## CsCl-type ZnRh
r²SCAN results
phonon cutoff frequency: 256 cm^-1
phonon band center: 169 cm^-1
θD (from mean phonon frequency): 323 K
largest frequency gap in the phonon band structure: 0 cm^-1
ZPVE: 31.3 meV/atom
heat capacity per unit mass at constant volume and 298 K: 0.279 J g⁻¹ K⁻¹

## Sr3B2S6 (C2/c)
r²SCAN results
phonon cutoff frequency: 888 cm^-1
highest LO phonon frequency at Γ: 888 cm^-1
phonon band center: 273 cm^-1
θD (from mean phonon frequency): 525 K
largest frequency gap in the phonon band structure: 310 cm^-1
ZPVE: 50.9 meV/atom

## BiLuO3 (Pnma)
r²SCAN results
phonon cutoff frequency: 595 cm^-1
highest LO phonon frequency at Γ: 595 cm^-1
phonon band center: 264 cm^-1
θD (from mean phonon frequency): 506 K
largest frequency gap in the phonon band structure: 25 cm^-1
ZPVE: 49.0 meV/atom

## VTiN2 (P4/mmm)
r²SCAN results
phonon cutoff frequency: 638 cm^-1

## CTAS (CTAS)
r²SCAN results
phonon cutoff frequency: 1055 cm^-1
highest LO phonon frequency at Γ: 1054 cm^-1
phonon band center: 443 cm^-1
θD (from mean phonon frequency): 850 K
largest frequency gap in the phonon band structure: 26 cm^-1
ZPVE: 82.4 meV/atom

## Hf2MgO5 (Cmcm)
r²SCAN results
phonon cutoff frequency: 799 cm^-1
highest LO phonon frequency at Γ: 799 cm^-1
phonon band center: 362 cm^-1
θD (from mean phonon frequency): 694 K
largest frequency gap in the phonon band structure: 0 cm^-1
ZPVE: 67.3 meV/atom

## ordered Cs0.5Li0.5F (C2/c)
r²SCAN results
phonon cutoff frequency: 588 cm^-1
highest LO phonon frequency at Γ: 588 cm^-1
phonon band center: 236 cm^-1
θD (from mean phonon frequency): 454 K
largest frequency gap in the phonon band structure: 65 cm^-1
ZPVE: 44.0 meV/atom

## AlLiAs2O7 (C2)
r²SCAN results
phonon cutoff frequency: 1042 cm^-1
highest LO phonon frequency at Γ: 1042 cm^-1
phonon band center: 443 cm^-1
θD (from mean phonon frequency): 850 K
largest frequency gap in the phonon band structure: 147 cm^-1
ZPVE: 82.4 meV/atom

## gillespite-type CrCaSi4O10
r2SCAN+U results
phonon cutoff frequency: 1285 cm^-1
phonon band center: 500 cm^-1
θD (from mean phonon frequency): 960 K
largest frequency gap in the phonon band structure: 190 cm^-1
ZPVE: 93.1 meV/atom
heat capacity per unit mass at constant volume and 298 K: 0.705 J g⁻¹ K⁻¹

## Zr3Y4O12 (P1)
r²SCAN results
phonon cutoff frequency: 721 cm^-1
highest LO phonon frequency at Γ: 717 cm^-1
phonon band center: 342 cm^-1
θD (from mean phonon frequency): 656 K
largest frequency gap in the phonon band structure: 18 cm^-1
ZPVE: 63.6 meV/atom

## rubidium monofluorophosphate (Rb2PO3F) (Pnma)
r²SCAN results
phonon cutoff frequency: 1218 cm^-1
highest LO phonon frequency at Γ: 1218 cm^-1
phonon band center: 352 cm^-1
θD (from mean phonon frequency): 675 K
largest frequency gap in the phonon band structure: 282 cm^-1
ZPVE: 65.5 meV/atom

## Hg2Ge2As3P (C2)
r2SCAN+rVV10 results
remark: may be too low, without LO-TO splitting
phonon cutoff frequency: 363 cm^-1

## niobium dioxide (NbO2) (C2/m)
r²SCAN results
remark: may be too low, without LO-TO splitting
phonon cutoff frequency: 863 cm^-1

## VCa3N3 (Cmcm)
r²SCAN results
phonon cutoff frequency: 831 cm^-1
highest LO phonon frequency at Γ: 827 cm^-1
phonon band center: 322 cm^-1
θD (from mean phonon frequency): 617 K
largest frequency gap in the phonon band structure: 202 cm^-1
ZPVE: 59.8 meV/atom

## trigonal holmium trihydride
r²SCAN results
remark: has imaginary modes; may be too low, without LO-TO splitting
phonon cutoff frequency: 1449 cm^-1

## BaSrAuSb (F-43m)
r2SCAN+rVV10 results
phonon cutoff frequency: 138 cm^-1
highest LO phonon frequency at Γ: 138 cm^-1
phonon band center: 75 cm^-1
θD (from mean phonon frequency): 144 K
largest frequency gap in the phonon band structure: 7 cm^-1
ZPVE: 14.0 meV/atom